We ran r2SCAN+D3(BJ) on InGa3Se3S (space group Pm) and found that its calculated E_g^dir is 1.346 eV.
We ran HSE06 on a Co-for-Ga substitution in orthorhombic Mg₂GaSbN₄ (space group Pmn2₁) (on 1 of 4 sublattice sites) and found that its calculated width of the largest electronic gap close to E_F is 2.572 eV, its calculated occupied-unoccupied gap is 2.572 eV, its cell spin magnetic moment is 4 μ_B and its largest atomic spin magnetic moment is 2.927 μ_B.
We ran r2SCAN+SOC on a neutral vacant Rh site (site 1 of 3) in tetragonal Sr₂Rh₄GeSb₃ (space group P4̄m2) (supercell size: 30 atoms) and found that its density of electronic states g(E) within roughly 0.4 eV on either side of the Fermi level is 0.576 states/eV per atom.
We ran r2SCAN on tetragonal EuGa₂Al₂ (space group I4/mmm) and found that its density of electronic states g(E) within roughly 0.2 eV on either side of the Fermi level is 0.355 states/eV per atom, its electron spin polarization in an energy window around E_F is 31.73 % and its largest atomic spin magnetic moment is 6.911 μ_B.